Computed values

* B4As3P (P-43m): DFT-PBEsol bulk modulus K 148 GPa
* CaCuAs (P63/mmc): DFT-PBEsol E_f -0.83 eV per atom
* ZrPtAg (I4mm): HISS calculated E_gap 0.00 eV
* NiAs-type RhBi: DFT (r2SCAN) lowest ω_opt(Γ) (< 0 if imaginary) 97.21 1/cm
* LiAgCdSiSe3Te (P1): DFT-PBEsol polycrystalline shear wave velocity 1.709 km s⁻¹, Debye temperature Θ_D from the average sound velocity 194.3 K
* LaYMo2N6 (Pm), +2.4% uniaxial strain along [001]: MACE-MPA-0+D3(BJ) (machine-learned potential) strain energy 2.208 meV atom⁻¹, uniaxial stress σ (positive in tension) 1.832 GPa
* NaAgS (P63/mmc): r2SCAN0 calculated E_gap 1.93 eV
* SbGa3Se4Te2 (Cm): DFT (LDA) (remark: doubtful: it includes the strain energy of another functional's geometry) E_f -0.29 eV per atom